Calculated properties

| formula | case | functional | remark | result |
|---|---|---|---|---|
| bare Ir(111) facet | reaction SiCl4 → SiCl3* + Cl* (dissociative adsorption), 1.02 nm² cell | r2SCAN+rVV10 | - | ZPE(TS) − ZPE(adsorbed state) 0.00 eV; ΔE_ZPE of the TS with respect to the separated reactants -0.02 eV; change in the pre-reaction adsorption energy on including ZPE -0.02 eV; ZPE(product) − ZPE(separated reactants) 0.00 eV |
| a-SiO2 with 4.1 surface OH sites per nm² | etch step (*O)SiF3 + HF(g) + MeOH(g) → *OH + CH3OH(g) + SiF4(g) (HF breaking the last Si-O back bond, with MeOH as the proton's relay; once the site has reacted with 2 HF), at the Si that starts bonded to F at 1.56, F at 1.57, F at 1.57 and O at 1.60 Å, whose 1.60 Å bond breaks, 1.45 nm² cell | r2SCAN+rVV10 | one patch of a glass that a learned potential made; one site of one small amorphous model; the saddle covers only a later part of the step; the surface is metastable, as it has a lower form | zero-point correction to the activation barrier (from the start of the path) -0.07 eV; ΔE_ZPE of the transition state vs. separated reactants 0.12 eV |
| clean AlN(0001)-2×2 with Al adatoms | reaction B(C2H5)3(g) → B(C2H5)2* + C2H5* (dissociative adsorption; B(C2H5)2 goes to the Al adatom and C2H5 to the Al rest atom) at an adatom and the nearest rest atom (bare Al and bare Al), 1.00 nm² cell | r2SCAN+rVV10 | - | ZPE contribution to E_a (from the adsorbed state) -0.07 eV; change in zero-point energy from the separated reactants to the transition state -0.11 eV; vibrational zero-point contribution to the adsorption energy ΔE_ads in the pre-reaction complex -0.04 eV; ZPVE correction to the reaction energy from separated reactants to the product -0.06 eV |
| hydroxylated m-HfO2(-111) with 2.3 terminal and 2.3 bridging OH per nm² | reaction O-H* + ZnMe2 → O-ZnMe* + CH4 (first ligand exchange), 1.31 nm² cell | r2SCAN+rVV10 | the reference surface relaxed to a lower form | ZPE contribution to E_a (from the adsorbed state) -0.13 eV; change in zero-point energy from the separated reactants to the transition state -0.07 eV; ZPE(separated products) − ZPE(separated reactants) 0.01 eV |
| a-Si2N2O with coverages of 1.7 nm⁻² for NH2, 3.4 nm⁻² for OH and 3.4 nm⁻² for NH | etch step (*N)(*O)2Si(OH) + H2O(g) → (*O)2Si(OH)2 + *NH (H2O breaking the Si-N back bond), at the Si that starts bonded to O at 1.62, O at 1.63, O at 1.63 and N at 1.71 Å, whose 1.71 Å bond breaks, 1.18 nm² cell | r2SCAN+rVV10 | one patch of a glass that a learned potential made; one site of one small amorphous model; the surface is metastable, as it has a lower form | zero-point vibrational energy (ZPVE) correction to the barrier height from the adsorbed state -0.13 eV; ΔE_ZPE of the transition state vs. separated reactants 0.01 eV; ZPE(adsorbed reactant state) − ZPE(separated reactants) 0.14 eV |
| Pd(111) with 3.8 F/nm² on the terrace | etch step *PdF + *F → PdF2(g) (the Pd is an adatom, and takes F from the terrace), 1.05 nm² cell | r2SCAN+rVV10 | r2SCAN+rVV10's magnetism here may be an artefact; the saddle may be that of another motion | ΔZPE of the barrier -0.01 eV |
| hydroxylated α-Al2O3(0001), with 15.3 bridging OH per nm² | reaction O-AlEt2* + H2O2 → O-AlEt(OEt)* + H2O (oxidant's insertion; following O-H* + AlEt3 → O-AlEt2* + C2H6; the grafted Al is bonded to one O and one OH of the surface), 1.37 nm² cell | r2SCAN+rVV10 | - | ZPE(TS) − ZPE(adsorbed state) -0.04 eV; ΔE_ZPE of the TS with respect to the separated reactants 0.02 eV; change in the pre-reaction adsorption energy on including ZPE 0.07 eV; change in zero-point energy from the separated reactants to the separated products 0.02 eV |
| Si(111) whose top-layer Si atoms each carry one Br | etch step F(g) → F (on the site's own Si), with none of the surface's bonds parted (the first reaction of F• near the Si-Si back bond of (*Si)3SiBr), 1.15 nm² cell | r2SCAN+rVV10 | its electronic state is in doubt; the etchant has already bound at the start; the saddle may be that of another motion | ZPE(TS) − ZPE(IS), with IS the start of the reaction path -0.03 eV; ZPVE correction to the saddle-point energy relative to isolated reactants 0.03 eV |
| rutile SnO2(110), hydroxylated with 4.7 terminal OH/nm² and 4.7 bridging OH/nm² | reaction O-H* + O-SnCl3* → (O)2SnCl2* + HCl (later ligand exchange; following O-H* + SnCl4 → O-SnCl3* + HCl; the grafted Sn is bonded to one O and one OH of the surface), 1.29 nm² cell | r2SCAN+rVV10 | sensitive to the slab's thickness | ZPE correction to the barrier -0.13 eV; zero-point correction to ΔE_rxn, to the separated products -0.14 eV |
| clean anatase TiO2 (001) slab | etch step *TiCl + HCl(g) → *TiCl-Cl + H (on 1 O) (HCl splitting its H-Cl bond; once the site has reacted with 1 HCl), 1.28 nm² cell | r2SCAN+rVV10 | the saddle covers only a later part of the step; the surface is metastable, as it has a lower form | ΔE_ZPE for the barrier measured from the adsorbed state -0.01 eV; ZPVE correction to the saddle-point energy relative to isolated reactants 0.00 eV |
| β-Si3N4(0001) with F and NH coverages of 6.0 and 6.0 nm⁻², respectively | ligand transfer F* + Hacac → acac* + HF, which hands acac to a top Si atom (originally bonded to 3 N and 1 F), 1.50 nm² cell | r2SCAN+rVV10 | - | ΔE_ZPE for the barrier measured from the adsorbed state -0.09 eV; ZPVE correction to the saddle-point energy relative to isolated reactants -0.08 eV; ZPE contribution to the adsorption energy of the unreacted adsorbed state 0.01 eV; ΔE_ZPE for the reaction, from isolated reactants to isolated products -0.11 eV |
| otherwise clean InN(11-20) | reaction CH3* + H* → CH4(g) (recombinative desorption) at two bonded surface atoms (In-CH3 and N-H), 1.40 nm² cell | r2SCAN+rVV10 | the saddle covers only a later part of the step; the surface rearranged as it relaxed | ZPE correction to the barrier -0.15 eV |
| otherwise clean GaAs(111)A-2×2 | reaction AsH2C(CH3)3(g) + CH3* → AsHC(CH3)3* + CH4(g) (exchange with a surface group; the molecule's H atom bonds to the surface group's C atom, and the rest of the molecule stays on the surface) at a surface Ga atom, a neighbouring As bears H, 1.66 nm² cell | r2SCAN+rVV10 | - | ZPE(TS) − ZPE(adsorbed state) -0.08 eV; ΔE_ZPE of the TS with respect to the separated reactants -0.06 eV; change in the pre-reaction adsorption energy on including ZPE 0.02 eV; change in zero-point energy from the separated reactants to the separated products 0.04 eV |
| otherwise H-covered Ge(001)-2×1 | reaction SiHCl3(g) → SiHCl2* + Cl* (dissociative adsorption; SiHCl2 goes to the Ge atom and Cl to the Sn atom) at neighbouring atoms of two dimers in one row (bare Ge and bare Sn), 2.56 nm² cell | r2SCAN+rVV10 | - | ZPE(TS) − ZPE(adsorbed state) -0.02 eV; ΔE_ZPE of the TS with respect to the separated reactants -0.01 eV; change in the pre-reaction adsorption energy on including ZPE 0.01 eV; ZPE(product) − ZPE(separated reactants) 0.01 eV |
| otherwise H-covered GaN(0001) | reaction SiH3* + H* → SiH4(g) (recombinative desorption) at two neighbouring top atoms (Ga-SiH3 and Ga-H), H on three top atoms in four, 1.05 nm² cell | r2SCAN+rVV10 | the saddle covers only a later part of the step; the surface rearranged as it relaxed | ZPE correction to the barrier -0.05 eV |
| bare Ta(110) facet | reaction OH* → O* + H* (ligand's decomposition on a metal; following H2O → OH* + H), 1.23 nm² cell | r2SCAN+rVV10 | - | ZPE correction to the barrier -0.18 eV; ZPE correction to the reaction energy -0.11 eV |